formula & symmetry & case & method & result \\
\hline
InAlO$_3$ & Cm, no. 8 & - & PBE & computed band gap 1.5 eV \\
Sr2TiFeO6 & Fm-3m & Ca substituting for Sr, 1 in 8 & r2SCAN & substitution energy 0.3 eV \\